{"compound": "ZrHf2Se4Te2", "space_group": "P3m1", "method": "r²SCAN+rVV10", "volume [Å³ per atom]": 27.2}
{"compound": "Pt7GeSi6", "space_group": "P4/mmm", "method": "SevenNet-0 (machine-learned potential)", "remark": "doubtful: it relaxed to a cell whose proportions differ from the given one's by over 8%", "volume [Å³ per atom]": 15.1}